Calculated properties

HSE06 predicts that an O-vacancy defect with 2 added H near the interface of amorphous HfO₂ on amorphous SiO₂, model 2 (within non-crystalline HfO₂, 1.0 Å from interface no. 1) (remark: one site in one model; a metastable level; the passivant doesn't stay bonded at the defect; a nearby site is lower; a lower state of another sort isn't counted; this method missed its lab check) has a +4/+3 trap level above the valence band edge of amorphous HfO₂ of 4.12 eV.